Computed values

Crystal	Symmetry	System	Functional	Result
AuLaS$_3$Sr	Cmcm, #63	-	r²SCAN+rVV10	theoretical band gap E$_g$ 1.9 eV
C$_3$GaHf$_4$	P6$_3$/mmc, #194	-	DFT (r2SCAN)	theoretical density 11.84 g cm⁻³; decomposition energy ΔE$_d$ (compound minus competing phases) -2 meV atom⁻¹; energy of cohesion 7.38 eV/atom; density of states at the Fermi level 0.15 per eV per atom
CaIn$_3$La$_2$	P$\bar{3}$m1, #164	-	r²SCAN+rVV10	total magnetic moment per atom 0.0 μB per atom
delta′-niobium(III) nitride	P6$_3$/mmc, #194	O interstitial defect	DFT (r2SCAN)	binding energy of an extra oxygen atom to the host lattice -0.84 eV; V(host + one O atom) − V(host) 10.7 Å³; change in total magnetization of the cell upon insertion of one O atom 0.00 Bohr magnetons
In$_2$PdSc	I4/mmm, #139	-	DFT (r2SCAN)	elongation of the crystal's equilibrium form 1; equilibrium morphology flatness 1.123; mean surface energy of the equilibrium morphology 1.00 J/m²; formation energy E$_f$ of 5 nm NPs -0.459 eV/atom; Wadell sphericity of the Wulff polyhedron 0.95
Al$_{12}$O$_{24}$SeSr$_8$Te	P$\bar{4}$3m, #215	-	hybrid DFT (HSE06)	total magnetic moment per atom 0.0 μB per atom
Mg$_4$RhY	Pmma, #51	-	r²SCAN+rVV10	elongation of the crystal's equilibrium form 1.05; equilibrium morphology flatness 1.092; surface area fraction of the dominant form on the equilibrium crystal shape 21 %; mean surface energy of the equilibrium morphology 1.11 J/m²; formation energy E$_f$ of 5 nm NPs -0.096 eV/atom; Wadell sphericity of the Wulff polyhedron 0.96
GaSr$_4$Zn$_3$	Pmm2, #25	-	DFT (r2SCAN)	B$_0$ 28 GPa
TlSrO2	Cmmm	-	the study of doping limits (r²SCAN, against HSE06's band edges)	p-type doping limit above the VBM 0.73 eV
I$_6$MnSn$_2$	P$\bar{3}$1m, #162	-	r²SCAN+U+rVV10	theoretical density 5.01 g cm⁻³; decomposition energy ΔE$_d$ (compound minus competing phases) 10 meV atom⁻¹
O$_2$ScY	R$\bar{3}$m, #166	-	r²SCAN+rVV10	total magnetic moment per atom 0.0 μB per atom
Ag$_2$GaSc	Fm$\bar{3}$m, #225	-	DFT (r2SCAN)	E$_{form}$ -0.3 eV/atom
BaLi$_2$S$_4$Sn	I$\bar{4}$2m, #121	-	DFT (r2SCAN)	E$_{form}$ -1.5 eV/atom
GaS$_4$Sc$_6$	Cmcm, #63	-	DFT (PBEsol)	E$_{form}$ -1.6 eV/atom
α-strontium metasilicate	C2/c, #15	C interstitial defect	DFT (r2SCAN)	change in total magnetization of the cell upon insertion of one C atom 0.00 Bohr magnetons
C$_3$HfTa$_2$	P$\bar{3}$m1, #164	-	DFT (r2SCAN)	E$_{form}$ -0.9 eV/atom